Computed values

compound, symmetry, system, functional, "work of adhesion to the (0001) sapphire surface by machine-learned force field (MLFF-optimised structure, not DFT-optimised) [J m-2]"
rock-salt HfN, -, partner: sapphire(0001), "a learned potential, on a structure that it relaxed and DFT didn't", 1.24
hexagonal ZrSc, P-6m2, "partner: sapphire(0001), face: (1 0 0)", "a learned potential, on a structure that it relaxed and DFT didn't", 2.03